{"compound": "sixth transition state in the aqueous cleavage of the Si-N bond of Si(OSiH3)2(NH2)-NHSiH3 (a cluster model of silicon oxynitride) by F⁻", "system": "3 further explicit waters, etchant at 1 mol/L, associative path; at this point: Si-N breaks", "method": "ωB97M-V/SMD//B3LYP-D4", "Wiberg bond order (WBO) of the silicon–nitrogen bond to the leaving group": 0.17, "IAO charge on the central Si atom [e]": 1.82, "IAO charge on the leaving N [e]": -0.98}
{"compound": "second intermediate in the aqueous cleavage of the Si-N bond of Si(NH2)3-NHSiH3 (a cluster model of silicon nitride) by OH⁻ with N(CH3)4⁺", "system": "3 further explicit waters, etchant at 1 mol/L, its parts already together, associative path; at this point: adduct", "method": "ωB97M-V/SMD//B3LYP-D4", "Wiberg bond order (WBO) of the silicon–nitrogen bond to the leaving group": 0.70, "IAO charge on the central Si atom [e]": 1.71, "IAO charge on the leaving N [e]": -1.18, "Si–O Wiberg index for the newly created bond": 0.56}
{"compound": "the first transition state in the aqueous cleavage of the Si-N bond of Si(NHSiH3)(NH2)2-NHSiH3 (a cluster model of silicon nitride) by HF", "system": "3 further explicit waters, etchant at 1 mol/L, associative path; at this point: Si-F forms", "method": "ωB97M-V/SMD//B3LYP-D4", "Wiberg bond order (WBO) of the silicon–nitrogen bond to the leaving group": 0.80, "IAO charge on the central Si atom [e]": 1.75, "IAO charge on the leaving N [e]": -1.18, "WBI(Si–F, forming)": 0.16}
{"compound": "sixth transition state in the aqueous cleavage of the Si-N bond of Si(NH2)2F-NHSiH3 (a cluster model of silicon nitride) by H2SO4", "system": "3 further explicit waters, etchant at 1 mol/L, its parts already together, associative path; at this point: 3 H transfers", "method": "ωB97M-V/SMD//B3LYP-D4", "Wiberg bond order (WBO) of the silicon–nitrogen bond to the leaving group": 0.61, "IAO charge on the central Si atom [e]": 1.78, "IAO charge on the leaving N [e]": -1.14}
{"compound": "second intermediate in the NH3-assisted hydrolysis of the Si–N bond of Si(OH)3-NH2 (silicon nitride cluster model) in aqueous solution", "system": "3 further explicit waters, etchant at 1 mol/L, associative path; at this point: adduct", "method": "ωB97M-V/SMD//B3LYP-D4", "Wiberg bond order (WBO) of the silicon–nitrogen bond to the leaving group": 0.40, "IAO charge on the central Si atom [e]": 1.85, "IAO charge on the leaving N [e]": -0.76}
{"compound": "the second transition state in the aqueous cleavage of the Si-N bond of Si(OH)2-NH in the ring Si(OH)2NH(SiH2NH) (a cluster model of silicon nitride) by F⁻", "system": "3 further explicit waters, etchant at 1 mol/L, associative path; at this point: Si-N breaks and 2 H transfers", "method": "ωB97M-V/SMD//B3LYP-D4", "Wiberg bond order (WBO) of the silicon–nitrogen bond to the leaving group": 0.45, "IAO charge on the central Si atom [e]": 1.84, "IAO charge on the leaving N [e]": -1.10}
{"compound": "first intermediate in the aqueous cleavage of the Si-N bond of Si(NHSiH3)(OSiH3)(OH)-NHSiH3 (a cluster model of silicon oxynitride) by F⁻", "system": "3 further explicit waters, etchant at 1 mol/L, associative path; at this point: adduct", "method": "ωB97M-V/SMD//B3LYP-D4", "Wiberg bond order (WBO) of the silicon–nitrogen bond to the leaving group": 0.73, "IAO charge on the central Si atom [e]": 1.81, "IAO charge on the leaving N [e]": -1.18, "Si–F Wiberg index for the newly created bond": 0.43}
{"compound": "first intermediate in the aqueous cleavage of the Si-N bond of Si(NH2)2F-NHSiH3 (a cluster model of silicon nitride) by HF with HCl", "system": "3 further explicit waters, etchant at 1 mol/L, its parts already together, associative path; at this point: adduct", "method": "ωB97M-V/SMD//B3LYP-D4", "Wiberg bond order (WBO) of the silicon–nitrogen bond to the leaving group": 0.81, "IAO charge on the central Si atom [e]": 1.86, "IAO charge on the leaving N [e]": -1.18}
{"compound": "transition state in the aqueous cleavage of the Si-N bond of Si(NHSiH3)2(OH)-NHSiH3 (a cluster model of silicon nitride) by water", "system": "3 further explicit waters, in pure water, direct path with no adduct; at this point: Si-O forms, Si-N breaks and 3 H transfers", "method": "ωB97M-V/SMD//B3LYP-D4", "Wiberg bond order (WBO) of the silicon–nitrogen bond to the leaving group": 0.20, "IAO charge on the central Si atom [e]": 1.76, "IAO charge on the leaving N [e]": -0.97, "WBI(Si–O, forming)": 0.39}
{"compound": "the second transition state in the aqueous cleavage of the Si-N bond of SiF3-NHSiH3 (a cluster model of silicon nitride) by water (helped by HF)", "system": "3 further explicit waters, etchant at 1 mol/L, associative path; at this point: 4 H transfers", "method": "ωB97M-V/SMD//B3LYP-D4", "Wiberg bond order (WBO) of the silicon–nitrogen bond to the leaving group": 0.64, "IAO charge on the central Si atom [e]": 2.00, "IAO charge on the leaving N [e]": -1.10}
{"compound": "seventh transition state in the aqueous cleavage of the Si-N bond of Si(NH2)2(OH)-NHSiH3 (a cluster model of silicon nitride) by water (helped by acetic acid)", "system": "3 further explicit waters, etchant at 1 mol/L, associative path; at this point: Si-N breaks", "method": "ωB97M-V/SMD//B3LYP-D4", "Wiberg bond order (WBO) of the silicon–nitrogen bond to the leaving group": 0.09, "IAO charge on the central Si atom [e]": 1.82, "IAO charge on the leaving N [e]": -1.00}
{"compound": "first intermediate in the aqueous cleavage of the Si-N bond of Si(NH2)F2-NH2 (a cluster model of silicon nitride) by acid hydrolysis with H3O⁺", "system": "3 further explicit waters, etchant at 1 mol/L, associative path; at this point: adduct", "method": "ωB97M-V/SMD//B3LYP-D4", "Wiberg bond order (WBO) of the silicon–nitrogen bond to the leaving group": 0.47, "IAO charge on the central Si atom [e]": 1.93, "IAO charge on the leaving N [e]": -0.77, "Si–O Wiberg index for the newly created bond": 0.48}
{"compound": "the first intermediate in the aqueous cleavage of the Si-N bond of SiF3-N(SiH3)2 (a cluster model of silicon nitride) by HF with H3O⁺", "system": "3 further explicit waters, etchant at 1 mol/L, its parts already together, associative path; at this point: adduct", "method": "ωB97M-V/SMD//B3LYP-D4", "Wiberg bond order (WBO) of the silicon–nitrogen bond to the leaving group": 0.77, "IAO charge on the central Si atom [e]": 1.99, "IAO charge on the leaving N [e]": -1.33}
{"compound": "the second transition state in the aqueous cleavage of the Si-N bond of SiF3-NHSiH3 (a cluster model of silicon nitride) by water (helped by acetic acid)", "system": "3 further explicit waters, etchant at 1 mol/L, associative path; at this point: H transfer", "method": "ωB97M-V/SMD//B3LYP-D4", "Wiberg bond order (WBO) of the silicon–nitrogen bond to the leaving group": 0.79, "IAO charge on the central Si atom [e]": 1.97, "IAO charge on the leaving N [e]": -1.20}
{"compound": "TS1 for cleavage of the Si–N bond of Si(NH2)3–NH2 (silicon nitride cluster model) by aqueous H3PO4", "system": "3 further explicit waters, etchant at 1 mol/L, associative path; at this point: Si-O forms and H transfer", "method": "ωB97M-V/SMD//B3LYP-D4", "Wiberg bond order (WBO) of the silicon–nitrogen bond to the leaving group": 0.89, "IAO charge on the central Si atom [e]": 1.77, "IAO charge on the leaving N [e]": -1.04, "WBI(Si–O, forming)": 0.08}
{"compound": "first intermediate in the aqueous cleavage of the Si-N bond of Si(NH2)F2-NHSiH3 (a cluster model of silicon nitride) by acid hydrolysis with H3O⁺", "system": "3 further explicit waters, etchant at 1 mol/L, associative path; at this point: adduct", "method": "ωB97M-V/SMD//B3LYP-D4", "Wiberg bond order (WBO) of the silicon–nitrogen bond to the leaving group": 0.81, "IAO charge on the central Si atom [e]": 1.93, "IAO charge on the leaving N [e]": -1.19, "Si–O Wiberg index for the newly created bond": 0.58}